DFT results

We ran GGA-PBE on CoNi2Si6 (I4/mmm) (+1% uniaxial strain along [100]) and found that its unit cell dimension c is 16.10 angstrom, its crystal density is 4.828 g/cc, its mean nearest-neighbour distance is 2.327 angstrom, its min. Si–1NN distance is 2.320 angstrom, its longest Si bond length in the first coordination shell is 2.727 angstrom and its average Poisson strain is -0.288 %.
We ran GGA-PBE on rhombohedral BiFeO3 (R3c) (under biaxial strain of -2% in the (10-10) plane) (remark: not the ground state) and found that its unit cell dimension c is 13.60 angstrom, its crystal density is 8.569 g/cc, its mean nearest-neighbour distance is 2.051 angstrom, its min. Bi–1NN distance is 2.359 angstrom, its longest Bi bond length in the first coordination shell is 2.496 angstrom and its relative change in the (10-10) interplanar spacing is 1.605 %. Measurements on unstrained BiFeO3 (R3c) find a density of 8.38 g/cm³ (bulk). Measurements on unstrained BiFeO3 (rhombohedral, R3c) find a = 5.563, c = 13.829 Å (ceramic, X-ray diffraction).
We ran GGA-PBEsol on hexagonal La2O2S (under biaxial strain of -1.2% in the (10-10) plane) and found that its unit cell dimension c is 6.789 angstrom, its crystal density is 5.995 g/cc, its mean nearest-neighbour distance is 2.501 angstrom, its min. S–1NN distance is 2.983 angstrom, its longest S bond length in the first coordination shell is 3.009 angstrom and its relative change in the (10-10) interplanar spacing is 1.086 %. Experimentally, unstrained La2O2S (P-3m1) has a density of 5.87 g/cm³ (293 K). Experimentally, unstrained La2O2S (hexagonal, P-3m1) has c = 6.941 Å.
When WAl4 (I4/m) (under biaxial strain of -2.4% in the (100) plane) is calculated with GGA-PBE, the unit cell dimension c is 3.499 angstrom.
We ran GGA-PBEsol on rhombohedral Sb (R-3m) (-2.25% biaxial strain in the (10-10) plane) and found that its unit cell dimension c is 10.80 angstrom, its crystal density is 6.955 g/cc, its mean nearest-neighbour distance is 2.911 angstrom, its min. Sb–1NN distance is 2.911 angstrom, its longest Sb bond length in the first coordination shell is 3.248 angstrom and its relative change in the (10-10) interplanar spacing is 1.911 %. In the lab, unstrained Sb (R-3m) shows a density of 6.62 g/cm³ (as-cast). In the lab, unstrained Sb (rhombohedral, R-3m) shows a = 4.308, c = 11.274 Å (298 K).
When Ti2InC (P63/mmc) (+0.75% uniaxial strain along [11-20]) is calculated with GGA-PBEsol, the unit cell dimension c is 14.01 angstrom, the crystal density is 6.267 g/cc, the mean nearest-neighbour distance is 2.328 angstrom, the min. Ti–1NN distance is 2.105 angstrom, the longest Ti bond length in the first coordination shell is 2.114 angstrom and the average Poisson strain is -0.143 %. In experiments on unstrained Ti2InC (P63/mmc), c = 14.06 Å (X-ray diffraction) and the density is 6.19 g/cm³ (X-ray diffraction).
We ran GGA-PBE on SrCaRu2O6 (I-42m) (under biaxial strain of -1.5% in the (100) plane) and found that its unit cell dimension c is 7.883 angstrom, its crystal density is 5.940 g/cc, its mean nearest-neighbour distance is 2.081 angstrom, its min. Ru–1NN distance is 1.970 angstrom, its longest Ru bond length in the first coordination shell is 2.000 angstrom and its relative change in the (100) interplanar spacing is 1.570 %.
When Zn4SnSiO8 (I-4) (under biaxial strain of -0.5% in the (110) plane) is calculated with GGA-PBEsol, the unit cell dimension c is 6.709 angstrom, the crystal density is 5.194 g/cc, the mean nearest-neighbour distance is 1.834 angstrom, the min. Zn–1NN distance is 1.928 angstrom, the longest Zn bond length in the first coordination shell is 1.998 angstrom and the relative change in the (110) interplanar spacing is 0.504 %.
When CuO (P42/mmc) (under biaxial strain of +1.5% in the (100) plane) is calculated with GGA-PBEsol, the unit cell dimension c is 5.202 angstrom, the crystal density is 6.023 g/cc, the mean nearest-neighbour distance is 1.944 angstrom, the min. O–1NN distance is 1.939 angstrom, the longest O bond length in the first coordination shell is 1.960 angstrom and the relative change in the (100) interplanar spacing is -1.579 %. Measurements on unstrained CuO (tenorite, C2/c) find a density of 6.4 g/cm³.
When Ni2AsBr (P-4m2) (+3.6% uniaxial strain along [100]) is calculated with GGA-PBEsol, the unit cell dimension c is 6.607 angstrom, the crystal density is 6.215 g/cc, the mean nearest-neighbour distance is 2.303 angstrom, the min. Ni–1NN distance is 2.259 angstrom, the longest Ni bond length in the first coordination shell is 2.418 angstrom and the average Poisson strain is -0.790 %.
We ran r2SCAN+D3(BJ) on PCl3 (P63) (remark: doubtful) and found that its unit cell dimension c is 6.284 angstrom.
When In3GaSe4 (P3m1) (-1% biaxial strain in the (10-10) plane) is calculated with PBE+D3(BJ), the unit cell dimension c is 16.31 angstrom, the crystal density is 5.484 g/cc, the mean nearest-neighbour distance is 2.609 angstrom, the min. Ga–1NN distance is 2.529 angstrom, the longest Ga bond length in the first coordination shell is 2.619 angstrom and the relative change in the (10-10) interplanar spacing is 0.519 %.
We ran GGA-PBE on Hf3N2 (R3m) (under biaxial strain of +0.8% in the (10-10) plane) and found that its unit cell dimension c is 24.01 angstrom, its crystal density is 13.25 g/cc, its mean nearest-neighbour distance is 2.244 angstrom, its min. N–1NN distance is 2.228 angstrom, its longest N bond length in the first coordination shell is 2.328 angstrom and its relative change in the (10-10) interplanar spacing is -0.606 %.
When AuSbSSe (R3m) (at 4 GPa) is calculated with GGA-PBEsol (remark: doubtful), the unit cell dimension c is 23.23 angstrom.
When YSc4N5 (I4/m) (under biaxial strain of +2% in the (110) plane) is calculated with GGA-PBEsol, the unit cell dimension c is 4.658 angstrom, the crystal density is 4.623 g/cc, the mean nearest-neighbour distance is 2.220 angstrom, the min. Sc–1NN distance is 2.182 angstrom, the longest Sc bond length in the first coordination shell is 2.338 angstrom and the relative change in the (110) interplanar spacing is -0.931 %.
We ran GGA-PBE on Ba2TiNbO6 (P4/mmm) (-1% [100] uniaxial strain) and found that its unit cell dimension c is 8.187 angstrom, its crystal density is 6.262 g/cc, its mean nearest-neighbour distance is 2.190 angstrom, its min. Ti–1NN distance is 2.022 angstrom, its longest Ti bond length in the first coordination shell is 2.055 angstrom and its average Poisson strain is 0.254 %.
We ran GGA-PBEsol on MgGeTi2O6 (R3) (under biaxial strain of +1.5% in the (11-20) plane) and found that its unit cell dimension c is 14.43 angstrom, its crystal density is 4.339 g/cc, its mean nearest-neighbour distance is 1.922 angstrom, its min. O–1NN distance is 1.855 angstrom, its longest O bond length in the first coordination shell is 2.446 angstrom and its relative change in the (11-20) interplanar spacing is -1.357 %.
When Sr2HfTiO6 (P4/mmm) (+1% uniaxial strain along [100]) is calculated with r²SCAN, the unit cell dimension c is 4.024 angstrom, the crystal density is 6.367 g/cc, the mean nearest-neighbour distance is 2.146 angstrom, the min. O–1NN distance is 1.957 angstrom, the longest O bond length in the first coordination shell is 2.059 angstrom and the average Poisson strain is -0.246 %.
When Li4PbSe2I2 (P4/mmm) (+1.2% [100] uniaxial strain) is calculated with GGA-PBE, the unit cell dimension c is 11.45 angstrom, the crystal density is 4.197 g/cc, the mean nearest-neighbour distance is 2.703 angstrom, the min. I–1NN distance is 3.055 angstrom, the longest I bond length in the first coordination shell is 3.344 angstrom and the average Poisson strain is -0.371 %.
When ordered ZnS0.5Se0.5 (P-4m2) (under biaxial strain of +3% in the (100) plane) is calculated with GGA-PBEsol, the unit cell dimension c is 5.663 angstrom, the crystal density is 4.650 g/cc, the mean nearest-neighbour distance is 2.386 angstrom, the min. Zn–1NN distance is 2.355 angstrom, the longest Zn bond length in the first coordination shell is 2.468 angstrom and the relative change in the (100) interplanar spacing is -2.071 %.
When RbWP2F (P4/mmm) is calculated with r²SCAN (remark: doubtful), the unit cell dimension c is 4.562 angstrom.
When alpha-SnO (P4/nmm) (+0.8% biaxial strain in the (100) plane) is calculated with PBE+D3(BJ), the unit cell dimension c is 4.786 angstrom, the crystal density is 6.346 g/cc, the mean nearest-neighbour distance is 2.239 angstrom, the min. O–1NN distance is 2.239 angstrom, the longest O bond length in the first coordination shell is 2.250 angstrom and the relative change in the (100) interplanar spacing is -0.810 %. In the lab, unstrained SnO (litharge type (B10), P4/nmm) shows a = 3.802, c = 4.836 Å (299 K). In the lab, unstrained SnO (romarchite, P4/nmm) shows a density of 6.398 g/cm³ (X-ray density).
We ran GGA-PBEsol on KNbO3 (P4mm) (+1% uniaxial strain along [100]) and found that its unit cell dimension c is 4.044 angstrom, its crystal density is 4.651 g/cc, its mean nearest-neighbour distance is 2.101 angstrom, its min. K–1NN distance is 2.776 angstrom, its longest K bond length in the first coordination shell is 2.916 angstrom and its average Poisson strain is -0.260 %. Measurements on unstrained KNbO3 (perovskite type) find a density of 4.62 g/cm³ (X-ray cell volume). Measurements on unstrained KNbO3 (tetragonal, P4mm) find a = 3.997, c = 4.064 Å (phase above 224 C).
We ran GGA-PBEsol on Ga2AlPAs2 (I-4m2) (+1.5% [100] uniaxial strain) and found that its unit cell dimension c is 16.67 angstrom, its crystal density is 4.361 g/cc, its mean nearest-neighbour distance is 2.415 angstrom, its min. P–1NN distance is 2.381 angstrom, its longest P bond length in the first coordination shell is 2.394 angstrom and its average Poisson strain is -0.357 %.